Within optPBE-vdW, Fe2AgIn3 in P4/mmm is found to have a calculated Eg of 0.00 eV.

Within TPSSh, Rb2CdGeSe4 in I-4, no. 82 is found to have a calculated Eg of 2.40 eV.

PbCd3S3Se in R3m (at 6 GPa) was studied in M06-SX, where its calculated Eg equals 1.94 eV.

Hg5ZnSe5Te in Pmm2 was studied in HSE12, where its calculated Eg equals 0.32 eV.

Within GGA-PBEsol, Sr2AuCd3 in Imm2, no. 44 is found to have a calculated Eg of 0.00 eV.

Within TASK, Pb3SSeTe in Imm2, no. 44 is found to have a calculated Eg of 1.32 eV.

Within r2SCAN-L, sodium hexachloropalladate (Na2PdCl6) in R-3, no. 148 is found to have a calculated Eg of 1.53 eV.

CrCoPt2 in P4/mmm, no. 123 (under biaxial strain of +4.5% in the (001) plane) was studied in HSE12s (remark: doubtful: it relaxed to a cell whose proportions differ from the given one's by over 8%), where its calculated Eg equals 0.00 eV.

SnB2TiO6 in R-3 was studied in r²SCAN, where its calculated Eg equals 2.19 eV.

Within GW (G0W0@r2SCAN), HfGeN2O in Cc, no. 9 (-1.5% biaxial strain parallel to (001), zero out-of-plane strain) is found to have a calculated Eg of 5.00 eV.

TaRh in Pm-3m, no. 221 was studied in HISS, where its calculated Eg equals 0.00 eV. In experiments on TaRh (phase not stated), the band gap is 0 eV (a metal, no gap).

KrF3 in P21/c was studied in DD-RSH-CAM, where its calculated Eg equals 8.24 eV.